First-principles data

With PBEsol + Boltzmann transport with a constant relaxation time, we obtain for In4Sr [C2/m, #12] (r2SCAN structure, axes b < c < a) (remark: the same calculation in r2SCAN missed its lab check on Hall coefficients for a constant mean free path; the mean Hall coefficient's sign depends on the scattering that is assumed; so anisotropic that a polycrystal's value can lie far from the mean) a directional mean of the ordinary Hall coefficient for ωcτ ≪ 1 at 295 K (RH < 0 for electrons) of 1.38 ×10⁻¹⁰ m³/C.
With r²SCAN + spin-orbit coupling + Boltzmann transport with a constant mean free path, we obtain for CuLaSn [P6_3/mmc, #194] (r2SCAN structure) (remark: the same calculation in r2SCAN missed its lab check; the mean Hall coefficient's sign depends on the scattering that is assumed; so anisotropic that a polycrystal's value can lie far from the mean) an initial slope dρ_H/dB of the ordinary Hall resistivity for B ∥ a at 295 K (negative if electron-like) of -13.7 ×10⁻¹⁰ m³/C, a normal Hall coefficient at 295 K in a weak magnetic field parallel to c (negative for n-type conduction) of -3.11 ×10⁻¹⁰ m³/C and a directional mean of the ordinary Hall coefficient for ωcτ ≪ 1 at 295 K (RH < 0 for electrons) of -10.2 ×10⁻¹⁰ m³/C.
With HSE06 + Boltzmann transport with a constant mean free path, we obtain for CaNi12B6 [R-3m] (r2SCAN structure) (remark: the same calculation in r2SCAN missed its lab check) an initial slope dρ_H/dB of the ordinary Hall resistivity for B ∥ a at 295 K (negative if electron-like) of -0.911 ×10⁻¹⁰ m³/C, a normal Hall coefficient at 295 K in a weak magnetic field parallel to c (negative for n-type conduction) of -0.393 ×10⁻¹⁰ m³/C and a directional mean of the ordinary Hall coefficient for ωcτ ≪ 1 at 295 K (RH < 0 for electrons) of -0.738 ×10⁻¹⁰ m³/C.
Calculations on RuSiY [Pnma, #62] (r2SCAN structure, axes b < a < c) with PBEsol + Boltzmann transport with a constant mean free path (remark: the same calculation in r2SCAN missed its lab check; so anisotropic that a polycrystal's value can lie far from the mean) yield an initial slope dρ_H/dB of the ordinary Hall resistivity for B ∥ a at 295 K (negative if electron-like) of 3.79 ×10⁻¹⁰ m³/C, an ordinary low-field Hall coefficient RH for B ∥ b at 295 K (negative for electrons) of 7.99 ×10⁻¹⁰ m³/C, a normal Hall coefficient at 295 K in a weak magnetic field parallel to c (negative for n-type conduction) of 5.52 ×10⁻¹⁰ m³/C and a directional mean of the ordinary Hall coefficient for ωcτ ≪ 1 at 295 K (RH < 0 for electrons) of 5.77 ×10⁻¹⁰ m³/C.
Calculations on Be17Ta2 [R-3m, #166] (r2SCAN structure) with HSE06 + Boltzmann transport with a constant mean free path (remark: the same calculation in r2SCAN missed its lab check) yield an initial slope dρ_H/dB of the ordinary Hall resistivity for B ∥ a at 295 K (negative if electron-like) of 4.01 ×10⁻¹⁰ m³/C, a normal Hall coefficient at 295 K in a weak magnetic field parallel to c (negative for n-type conduction) of 0.804 ×10⁻¹⁰ m³/C and a directional mean of the ordinary Hall coefficient for ωcτ ≪ 1 at 295 K (RH < 0 for electrons) of 2.94 ×10⁻¹⁰ m³/C.
With r²SCAN + spin-orbit coupling + Boltzmann transport with a constant mean free path, we obtain for CaIn2Pt [Cmcm, #63] (r2SCAN structure, axes a < c < b) (remark: the same calculation in r2SCAN missed its lab check) an initial slope dρ_H/dB of the ordinary Hall resistivity for B ∥ a at 295 K (negative if electron-like) of 1.12 ×10⁻¹⁰ m³/C, an ordinary low-field Hall coefficient RH for B ∥ b at 295 K (negative for electrons) of 2.54 ×10⁻¹⁰ m³/C, a normal Hall coefficient at 295 K in a weak magnetic field parallel to c (negative for n-type conduction) of -2.82 ×10⁻¹⁰ m³/C and a directional mean of the ordinary Hall coefficient for ωcτ ≪ 1 at 295 K (RH < 0 for electrons) of 0.282 ×10⁻¹⁰ m³/C.
With HSE06 + Boltzmann transport with a constant relaxation time, we obtain for Pt2ZrIn [Fm-3m] (r2SCAN structure) (remark: the same calculation in r2SCAN missed its lab check on Hall coefficients for a constant mean free path; the lattice has imaginary phonons at 295 K in one or more functionals) an ordinary low-field Hall coefficient RH at 295 K (negative for electrons) of 0.269 ×10⁻¹⁰ m³/C.
With PBEsol + Boltzmann transport with a constant relaxation time, we obtain for InLu2Pd2 [P4/mbm, #127] (r2SCAN structure) (remark: the same calculation in r2SCAN missed its lab check on Hall coefficients for a constant mean free path) an initial slope dρ_H/dB of the ordinary Hall resistivity for B ∥ a at 295 K (negative if electron-like) of -1.03 ×10⁻¹⁰ m³/C, a normal Hall coefficient at 295 K in a weak magnetic field parallel to c (negative for n-type conduction) of -3.17 ×10⁻¹⁰ m³/C and a directional mean of the ordinary Hall coefficient for ωcτ ≪ 1 at 295 K (RH < 0 for electrons) of -1.75 ×10⁻¹⁰ m³/C.
With LAK + Boltzmann transport with a constant mean free path, we obtain for D019 Ni3Zr (r2SCAN structure) (remark: the same calculation in r2SCAN missed its lab check; a component's sign depends on the scattering that is assumed; so anisotropic that a polycrystal's value can lie far from the mean) an initial slope dρ_H/dB of the ordinary Hall resistivity for B ∥ a at 295 K (negative if electron-like) of -6.51 ×10⁻¹⁰ m³/C, a normal Hall coefficient at 295 K in a weak magnetic field parallel to c (negative for n-type conduction) of 17.7 ×10⁻¹⁰ m³/C and a directional mean of the ordinary Hall coefficient for ωcτ ≪ 1 at 295 K (RH < 0 for electrons) of 1.55 ×10⁻¹⁰ m³/C.
With r²SCAN + Boltzmann transport with a constant mean free path, we obtain for LaPdCd [P-62m] (r2SCAN structure) (remark: this method missed its lab check) an initial slope dρ_H/dB of the ordinary Hall resistivity for B ∥ a at 295 K (negative if electron-like) of -1.12 ×10⁻¹⁰ m³/C, a normal Hall coefficient at 295 K in a weak magnetic field parallel to c (negative for n-type conduction) of -1.46 ×10⁻¹⁰ m³/C and a directional mean of the ordinary Hall coefficient for ωcτ ≪ 1 at 295 K (RH < 0 for electrons) of -1.24 ×10⁻¹⁰ m³/C.
With HSE06 + Boltzmann transport with a constant mean free path, we obtain for GeMgNi [Pnma, #62] (r2SCAN structure, axes b < a < c) (remark: the same calculation in r2SCAN missed its lab check; the mean Hall coefficient's sign depends on the scattering that is assumed; so anisotropic that a polycrystal's value can lie far from the mean) an initial slope dρ_H/dB of the ordinary Hall resistivity for B ∥ a at 295 K (negative if electron-like) of -0.746 ×10⁻¹⁰ m³/C, an ordinary low-field Hall coefficient RH for B ∥ b at 295 K (negative for electrons) of -0.275 ×10⁻¹⁰ m³/C, a normal Hall coefficient at 295 K in a weak magnetic field parallel to c (negative for n-type conduction) of -0.533 ×10⁻¹⁰ m³/C and a directional mean of the ordinary Hall coefficient for ωcτ ≪ 1 at 295 K (RH < 0 for electrons) of -0.518 ×10⁻¹⁰ m³/C.
Calculations on hexagonal barium titanium sulfide [P6_3/mmc, #194] (r2SCAN structure) with PBEsol + Boltzmann transport with a constant relaxation time (remark: the same calculation in r2SCAN missed its lab check on Hall coefficients for a constant mean free path; its Fermi surface is small, so slight doping could change this greatly; it has a gap, or nearly one, in some functional, so may be no metal; a component's sign depends on the scattering that is assumed; may not be converged) yield an initial slope dρ_H/dB of the ordinary Hall resistivity for B ∥ a at 295 K (negative if electron-like) of -42.3 ×10⁻¹⁰ m³/C, a normal Hall coefficient at 295 K in a weak magnetic field parallel to c (negative for n-type conduction) of 81.1 ×10⁻¹⁰ m³/C and a directional mean of the ordinary Hall coefficient for ωcτ ≪ 1 at 295 K (RH < 0 for electrons) of -1.17 ×10⁻¹⁰ m³/C.